Simulation summary

* GaS (R-3m, no. 166), Cr dopant on a S site (Cr(S)), 25% Cr doping: rVV10 (remark: doubtful) net spin magnetisation per cell 0.250 μB, largest atomic spin magnetic moment 0.228 μB